- YZr2Rh2Pt (space group #139): r²SCAN bulk modulus 140 GPa
- Cu10InSn (space group C2/m): PBEsol (remark: doubtful: it relaxed to a cell whose proportions differ from the given one's by over 8%) bulk modulus 142 GPa
- SrRh2GeP (space group #107): PET-OMAD-S (machine-learned potential) bulk modulus 73 GPa
- chalcopyrite ZnSiN2: PET-OMAD-S (machine-learned potential) bulk modulus 202 GPa
- LuInB2O6 (space group #148): MACE-MPA-0 (machine-learned potential) bulk modulus 143 GPa
- CaAg2Sn3 (space group #191): HSE06 bulk modulus 54 GPa
- HfTiSi (space group P4/nmm): PBEsol bulk modulus 148 GPa
- TiFe4Au (space group F-43m): PBEsol (remark: doubtful) bulk modulus 197 GPa
- In2Ga3Al2Sb7 (space group R3m): PET-MAD-S 1.6 (machine-learned potential) bulk modulus 47 GPa
- SrPt2SiAl (space group #119): MACE-MPA-0 (machine-learned potential) bulk modulus 86 GPa
- Na4Au2PAs (space group #38): PBEsol bulk modulus 35 GPa
- YPd5Sn (space group P4/mmm): PBEsol bulk modulus 143 GPa
- MgCuIn (space group #216): r²SCAN bulk modulus 64 GPa
- CrNi4 (space group I4/m): PBEsol bulk modulus 252 GPa
- HfRhPt (space group P63/mmc): PET-MAD-S 1.6 (machine-learned potential) bulk modulus 198 GPa
- Mg4N2Se (space group #63): PET-OMat-S (machine-learned potential) bulk modulus 88 GPa
- Rh4NiRuAl6 (space group #139): PET-OMat-S (machine-learned potential) bulk modulus 186 GPa
- Zn2PdNi (space group #123): PET-OMat-S (machine-learned potential) bulk modulus 142 GPa
- LaCuAlSi2 (space group #119): PBEsol bulk modulus 101 GPa
- EuMn2Bi2 (space group #164): PET-OMat-S (machine-learned potential) (remark: not the ground state) bulk modulus 27 GPa
- CoRhPt4Al6 (space group I4/mmm): PBEsol bulk modulus 182 GPa
- Li2ZnBr4 (space group #111): PBEsol+U+D3(BJ)-ATM bulk modulus 19 GPa
- Sr6Mg3ZnCu2 (space group #65): HSE06 bulk modulus 22 GPa
- Zr2Si (space group #140): PET-OMAD-S (machine-learned potential) bulk modulus 113 GPa